Calculated properties

Calculations on Hf2ZrPtS8 [P-1] with PBE+D3(BJ) (remark: doubtful: the cell and its end members may not have kept one structure) yield an energy of mixing from HfPtS4 and HfZrS4 in the C2/m structure of 32.24 meV/atom.